Calculated properties

Task: estimate the r2SCAN meta-GGA result for tungsten impurity at the CSL Σ5 (310)[001] symmetric tilt boundary in fcc iridium (replacing Ir at the most open boundary site, coverage of one solute atom per 0.94 nm²) (remark: this method missed its lab check).
Answer: solute segregation energy, referenced to a substitutional site in bulk Ir (negative values favour segregation) 0.35 eV